Computed values

formula	space group	case	functional	remark	E_form [eV]
In3GaN4	P3m1	neutral N vacancy (site 3 of 4), 32-atom cell, from the pure elements	LAK	doubtful: it includes the strain energy of another functional's geometry	2.67
TaSiC2	No. 186	neutral antisite Ta on the Si sublattice (TaSi), 32-atom supercell, referenced to the pure elements	PET-MAD-S 1.6 (machine-learned potential)	-	0.13
antiperovskite Y3InC	-	neutral antisite Y on the In sublattice (YIn), 35-atom supercell, referenced to the pure elements	PBEsol	-	3.80
ZnO	P42/mnm	neutral Li interstitial, under +3% of biaxial strain in the (001) plane, 32-atom cell, O-rich	PBE+D3(BJ)	doubtful: it includes the strain energy of another functional's geometry	-1.10
NiSi3P4	No. 42	neutral antisite Si on the Ni sublattice (SiNi), biaxially strained by +0.75% in the (110) plane, supercell of 32 atoms, pure-element chemical potentials	PBEsol	-	3.57
IrPtSi2	No. 8	neutral vacant Pt site (VPt) (site 3 of 3), 32-atom supercell, referenced to the pure elements	PET-MAD-S 1.6 (machine-learned potential)	-	2.18
RuIrO4	No. 113	neutral vacant O site (VO) (next to 1 Ir and 2 Ru), 24-atom supercell, referenced to the pure elements	MACE-MPA-0 (machine-learned potential)	-	3.71
ZrTe2	No. 164	neutral Te self-interstitial (Te(i)), 27-atom cell, Te-rich growth conditions	PBE+D3(BJ)	-	3.10